Computed values

Calculations on the reaction SiH2Br2(g) → SiH2Br* + Br* (dissociative adsorption) at the two atoms of one dimer (bare Si and bare Si) on otherwise chlorine-terminated Si(001)-2×1 surface (2.36 nm² surface cell) with r2SCAN+rVV10 yield a change in the cell's outward dipole (at the transition state, from the surface before the step) of 0.03 e Å, a Hirshfeld charge of the reacting Br atom (at the transition state) of 0.10 e and a change in the cell's outward dipole (with the products adsorbed, from the surface before the step) of -0.03 e Å. With r2SCAN+rVV10, we obtain for the etch step (*O)3Si(SH) + H2O(g) → (*O)2Si(OH)(SH) + *OH (H2O breaking the Si-O back bond) on α-cristobalite SiO2(101) with 4.9 single silanols per nm² (1.63 nm² cell) a change in the cell's outward dipole (with the products adsorbed, from the surface before the step) of 0.10 e Å.